With r2SCAN meta-GGA, we obtain for MoPd₉Cu₂ intermetallic (space group P4/mmm) a volume per atom of 14.4 Å³ per atom.
Calculations on La₄InBi intermetallic (space group C2/c) with r2SCAN meta-GGA yield a d_NN(La–La) of 3.14 angstrom, a d_NN(In–In) of 3.24 angstrom, a shortest La–In bond length of 3.35 angstrom and a shortest La–Bi bond length of 3.42 angstrom.
With r2SCAN meta-GGA, we obtain for the gold rhodium sulfide AuRh₂S₄ (space group Fd-3m) a shortest Rh–S bond length of 2.37 angstrom and a shortest Au–S bond length of 2.43 angstrom.
Calculations on LaFeC2 (space group P41) with r2SCAN meta-GGA yield a 5d orbital population per La atom (occupied states) of 2.0, an occupied La 5d band center relative to the Fermi level of -3.39 eV, a 4f orbital population per La atom (occupied states) of 0.2, an occupied La 4f band center relative to the Fermi level of -2.15 eV, a 3d orbital population per Fe atom (occupied states) of 6.6 and an occupied Fe 3d band center relative to the Fermi level of -2.26 eV.
With r2SCAN shifted to the HSE06 gap, we obtain for the cesium potassium neptunium oxide Cs₃K₂NpO₆ (space group C2/m) a static refractive index n(0) of 1.84, a high-frequency dielectric constant ε_∞ of 3.40, a RI at 589 nm of 1.89, a long-wavelength Δn of 0.030, a birefringence value (Δn) at λ = 589 nm of 0.035 and an Abbe number (ν_d) of 25.
Calculations on ScTi2O5 (space group Cc) with r2SCAN+U yield a net magnetization of 0.13 T.
With r2SCAN+rVV10, we obtain for the rubidium sodium magnesium iodide Rb₃Na₃MgI₈ (space group R-3m) an E_form of -1.49 eV atom⁻¹.
With r2SCAN+U+rVV10, we obtain for the cesium potassium manganese chloride Cs₂KMnCl₆ (space group I4/mmm) an electron effective mass in the ab plane of 1.1 m0 and an effective electron mass in the c direction of 34 m0.
Calculations on Ba2Zn2As2O (space group P63/mmc) with r2SCAN meta-GGA yield an unsigned quadrupole coupling constant (QCC) of As of 110 MHz, a highest nuclear quadrupole resonance frequency of arsenic of 55.0 MHz, an electric field gradient V_zz at O of 10.6 ×10²¹ V/m², an O quadrupolar asymmetry parameter η_Q of 0.00, an unsigned quadrupole coupling constant (QCC) of O of 6.58 MHz and a highest nuclear quadrupole resonance frequency of oxygen of 1.97 MHz.
Calculations on LiRhPdIn intermetallic (space group F-43m) with r2SCAN meta-GGA yield a σ_abs/V for a small spherical nanoparticle in water at λ = 400–700 nm of 20 μm²/μm³ and a σ_abs/V for a small spherical nanoparticle in water at λ = 700–1350 nm of 5.5 μm²/μm³.
Calculations on the scandium nickel rhodium silicide ScNiRhSi₃ (space group I4/mmm) with r2SCAN meta-GGA yield a 3d orbital population per Sc atom (occupied states) of 1.9, an occupied Sc 3d band center relative to the Fermi level of -2.36 eV, a 3d orbital population per Ni atom (occupied states) of 8.9, an occupied Ni 3d band center relative to the Fermi level of -3.03 eV, a 4d orbital population per Rh atom (occupied states) of 8.4 and an occupied Rh 4d band center relative to the Fermi level of -3.32 eV.
Calculations on the cesium chromium tin chloride Cs₃Cr₂SnCl₉ (space group C2) with r2SCAN+U+rVV10 yield an energy above hull (E_hull) of 21 meV atom⁻¹, a mass density of 3.66 g/cm^3 and a DFT+SOC formation energy of -1.740 eV atom⁻¹.
With r2SCAN meta-GGA, we obtain for the nickel tin telluride NiSnTe (space group Pca2₁) an average atomic basin volume of nickel from Bader analysis of 14.4 Å^3, an average atomic basin volume of tin from Bader analysis of 22.0 Å^3 and an average atomic basin volume of tellurium from Bader analysis of 26.6 Å^3.
Calculations on Ta₁₃Mo₃ intermetallic (space group Amm2) with r2SCAN meta-GGA yield a real part of the dielectric function at 633 nm of -0.64 and an imaginary part of the dielectric function at 633 nm of 16.
Calculations on ZrNiGa2 (space group Cmcm) with r2SCAN meta-GGA yield a density of states at the Fermi level of 0.48 per eV per atom.
Calculations on the samarium palladium antimonide SmPdSb₂ (space group P4/nmm) with r2SCAN meta-GGA yield an interband part of Im ε(ω) at a photon energy of 3 eV of 12 and an interband part of Im ε(ω) at a photon energy of 5 eV of 7.5.